When Mo(CO)6 adsorption on chlorinated rutile-phase TiO2(110) (2.6 Cl_t and 2.6 Cl_br per nm²) (coverage 0.87 per nm², intact) is calculated with r2SCAN+rVV10, the shortest bond from adsorbate O to surface Ti is 2.28 angstrom, the largest change in Mo-C bond length on adsorption is -0.052 angstrom and the largest change in C-O bond length on adsorption is 0.019 angstrom.